| Crystal | Symmetry | System | Theory | Remark | Result |
|---|---|---|---|---|---|
| Co5Pd (1 1 0) surface | P4/mmm | 7.2 Å film | DFT (PBEsol) | - | surface formation energy 2.52 J/m^2 |
| As3In4Na4P | P1 | - | r2SCAN meta-GGA | doubtful | electron effective mass m* 0.13 m₀ |
| Bi2Te3 | R3m | atomically thin sheet, 2 layers | HSE06+D3 | - | cleavage energy 0.24 J/m^2 |
| CsO4OsRb2 | I-4m2 | iridium incorporated on the osmium sublattice (Ir_{Os}), 1 in 4 | r2SCAN+D3(BJ) | doubtful: the cell's symmetry or starting geometry may have kept it from a lower structure | D(E) averaged from about 0.4 eV below to about 0.4 eV above E_F 0.316 states/eV per atom; near-E_F spin polarization 95.70 % |
| MnPt3Si4Y2 | P-4m2 | neutral silicon-on-platinum antisite defect (Si_{Pt}) (4-fold site), 30-atom cell | r2SCAN meta-GGA | - | average outward displacement of the defect's nearest neighbors 0.092 Å; largest atomic shift in the host crystal 0.150 Å |
| Ge3SSe3Sn | Pm | - | DFT (PBEsol) | - | mean Se–neighbor distance (6 nearest neighbors) 2.828 Å |
| La2SbTe3 | P4/nmm | neutral antimony-on-tellurium antisite defect (Sb_{Te}) (site 2 of 3), 24-atom cell | DFT (PBEsol) | - | D(E) averaged from about 0.4 eV below to about 0.4 eV above E_F 0.330 states/eV per atom |
| Ir2Ni | I4/mmm | (101) surface, 10.4 Å film | DFT (PBEsol) | - | calculated electronic band gap 0.00 eV |
| hexagonal Mn3Ge | P63/mmc | - | HSE06 hybrid DFT | - | mean atomic volume 16.5 Å3/atom |
| HfZrTaTe6 | Cm | - | r2SCAN+D3(BJ) | - | mean Hf–neighbor distance (6 nearest neighbors) 2.866 Å; mean Zr–neighbor distance (6 nearest neighbors) 2.890 Å |
| SrZn3 | C2/m | - | r2SCAN+D3(BJ) | - | D(E) averaged from about 0.4 eV below to about 0.4 eV above E_F 0.443 states/eV per atom |
| IrLa2MgO6 (0 1 0) surface | P21/c | 5.6 Å film | HSE06 hybrid DFT | - | maximum local spin moment 0.541 μB |
| La5Pb3Se | P63/mcm | neutral Xe interstitial, 36-atom cell, from the pure elements | DFT (PBEsol) | - | formation energy E_f 3.88 eV |
| IrZr2 (1 0 1) surface | I4/mcm | 4.3 Å film | DFT-LDA | - | D(E) averaged from about 0.2 eV below to about 0.2 eV above E_F 1.320 states/eV per atom |
| TiW7 | Im-3m | zirconium incorporated on the titanium sublattice (Zr_{Ti}), 1 in 4 | r2SCAN+SOC | - | D(E) averaged from about 0.4 eV below to about 0.4 eV above E_F 0.413 states/eV per atom |
| Heusler CuRh2Sn (1 1 0) surface | Fm-3m | 4.3 Å film | DFT (PBEsol) | - | WF 4.84 eV |
| HfSb2 (1 0 1) surface | I4/mcm | 11.3 Å film | DFT (PBEsol) | - | WF 4.45 eV |
| As2Ga5N3 | C2 | - | vdW-DF-cx | doubtful: it includes the strain energy of another functional's geometry | enthalpy of formation -0.37 eV/atom |
| C4Nb5Ta3 | P3m1 | scandium incorporated on the tantalum sublattice (Sc_{Ta}) (site 1 of 3), 1 in 12 | HSE06 hybrid DFT | doubtful: it includes the strain energy of another functional's geometry | substitutional energy 0.72 eV |
| AsPSr2Zn | P21/m | - | HISS | doubtful | electron effective mass m* 0.18 m₀ |
| In3N8Sc4Y | Pm | phosphorus incorporated on the nitrogen sublattice (P_{N}) (site 5 of 8), 1 in 16 | r2SCAN+D3(BJ)-ATM | - | substitutional energy 2.55 eV |
| Pb4Se3Te | C2/m | neutral selenium-on-lead antisite defect (Se_{Pb}) (site 5 of 5), 32-atom cell | HSE06 hybrid DFT | - | average outward displacement of the defect's nearest neighbors -0.130 Å; largest atomic shift in the host crystal 0.364 Å |
| Al4CaIr2Rh (10-10) surface | R-3m | 6.1 Å film | r2SCAN meta-GGA | - | calculated electronic band gap 0.00 eV |
| Mo2S5Te3W2 | P3m1 | antimony incorporated on the tellurium sublattice (Sb_{Te}) (site 3 of 3), 1 in 9 | HSE06 hybrid DFT | - | calculated gap between the highest occupied and lowest unoccupied levels 0.000 eV |
| AlGa2InSb4 | P-4m2 | neutral indium-on-aluminum antisite defect (In_{Al}), 32-atom cell, from the pure elements | HSE06 hybrid DFT | doubtful: it includes the strain energy of another functional's geometry | formation energy E_f 0.17 eV |
| Ag6Pt7 (10-11) surface | R-3m | 13.5 Å film | DFT-LDA | - | WF 4.99 eV |
| B2Mo3 | P4/mbm | magnesium incorporated on the molybdenum sublattice (Mg_{Mo}) (12-fold site), 1 in 18 | PET-MAD-S 1.6 (machine-learned potential) | - | substitutional energy 0.36 eV |
| τ-AlMn | P4/mmm | zirconium incorporated on the aluminum sublattice (Zr_{Al}), 1 in 16 | DFT (PBEsol) | - | D(E) averaged from about 0.4 eV below to about 0.4 eV above E_F 0.626 states/eV per atom; near-E_F spin polarization -44.16 %; total magnetic moment per cell 35.02 μB; maximum local spin moment 2.313 μB |
| BiC2Sc4Zn | P-6m2 | - | MVS | - | D(E) averaged from about 0.4 eV below to about 0.4 eV above E_F 0.475 states/eV per atom |
| Co3Ni5 | Cmmm | - | optB88-vdW | - | net magnetic moment μ 0.99 μ_B/atom |
| AlCa2Ga3Zn4 | C222 | indium incorporated on the gallium sublattice (In_{Ga}) (5-fold site), 1 in 9 | AM05 | doubtful: it includes the strain energy of another functional's geometry | substitutional energy 0.56 eV |
| Hf2O8TiV | Pmmm | antimony incorporated on the hafnium sublattice (Sb_{Hf}) (site 1 of 2), 1 in 6 | HSE06 hybrid DFT | - | D(E) averaged from about 0.4 eV below to about 0.4 eV above E_F 0.000 states/eV per atom; total magnetic moment per cell 4 μB; maximum local spin moment 1.517 μB |